{"formula": "Si(110)/SiO₂ system", "case": "Si dangling bond (backed by three Si, a centre of the Pb family) near the interface, 0.9 Å into the Si from interface 2, Fermi level at the VBM of Si, against H2 molecules", "xc": "HISS", "remark": "one site in one model; not checked against measurements", "E_f from the H-passivated site, q = +1 [eV]": 0.87, "E_f from the H-passivated site, q = 0 [eV]": 1.11, "E_f from the H-passivated site, q = -1 [eV]": 2.57}